Computed values

Q: What does r2SCAN+U give for Na2CoH2P2O6 [No. 19]?
A: The highest phonon frequency is 2512 cm-1, the highest longitudinal phonon frequency at gamma is 2512 cm-1, the mean phonon frequency is 576 cm-1, the Debye temperature of the mean phonon frequency is 1104 K, the widest phonon gap is 1230 cm-1 and the zero point energy is 107.1 meV/atom.

Task: estimate the DFT-r2SCAN result for MgCdGe2P4 [I-4].
Answer: highest phonon frequency 404 cm-1, highest longitudinal phonon frequency at gamma 404 cm-1, mean phonon frequency 238 cm-1, Debye temperature of the mean phonon frequency 457 K, widest phonon gap 24 cm-1 and zero point energy 44.3 meV/atom

Task: estimate the r2SCAN+rVV10 result for YBr3 (yttrium bromide) [No. 148].
Answer: highest phonon frequency 247 cm-1, highest longitudinal phonon frequency at gamma 246 cm-1, mean phonon frequency 114 cm-1, Debye temperature of the mean phonon frequency 219 K, widest phonon gap 21 cm-1 and zero point energy 21.3 meV/atom

Task: estimate the r2SCAN+rVV10 result for Hg2ZnSe3 (mercury zinc selenide) [No. 9] (remark: may be too low, without LO-TO splitting).
Answer: highest phonon frequency 217 cm-1